Computed values

Within PBE0-D3(BJ)//ωB97X-D3(BJ), the gas-phase dissociative electron attachment e⁻ + ScCl3(PH3) → ScCl2(PH3)⁻ + Cl (remark: not checked against measurements; a ground state's spin is unsure) is found to have a thermochemical threshold at 0 K of 4.32 eV. Within PBE0-D3(BJ)//ωB97X-D3(BJ), dissociative electron attachment to gas-phase Co(NH2)2 forming NH2⁻ and Co(NH2) (remark: not checked against measurements) is found to have a thermochemical threshold at 0 K of 3.00 eV.